Crystal, Symmetry, System, Functional, Remark, Result
BaAl2Te4, P4/nbm, La substituting for Ba, r2SCAN+rVV10 with HSE06 band edges, further charges may be stable, unpaired electrons (charge +1) 0.00; unpaired electrons (charge 0) 1
Si (silicon), -, Ni interstitial defect neighboring substitutional Bi, HSE06 hybrid DFT, -, transition level above valence band (+1/0) 1.05 eV; transition level below conduction band (+1/0) 0.10 eV
Ba3MnSn2O9, P-3m1, "(0001) surface, ending in half a plane of Mn over BaO3", r2SCAN+U, -, filled surface states above valence top 0.74 eV; tensile surface stress averaged over directions -2.5 N/m
chalcopyrite zinc germanium nitride, -, "(101) facet, a half layer of N termination above Zn", r2SCAN meta-GGA, -, surface energy 2.8 J/m2
SrLaAsSe, R3m, C substituting for As, r2SCAN+rVV10 with HSE06 band edges, -, unpaired electrons (charge 0) 1; unpaired electrons (charge -1) 0.00
SrCaMgSbAs, Cmc2_1, vacant As site, r2SCAN+rVV10 with HSE06 band edges, -, emission width at 300 K (hole capture at charge 0) 0.29 eV
HfZrO4, Pc, "Al on Zr's site next to Ga on Hf's site, an ordered alloy", HSE06 hybrid DFT, the host may rearrange around Al_Zr–Ga_Hf(0), net spin moment (charge 0) 0 μB
HgGa4As4Se, R3m, "As on Se's site, in the growth that favours it most", r2SCAN+rVV10 with HSE06 band edges, -, formation energy with Fermi level at valence band top (charge +1) 1.18 eV; formation energy with Fermi level at valence band top (charge 0) 0.95 eV; formation energy with Fermi level at valence band top (charge -1) 1.17 eV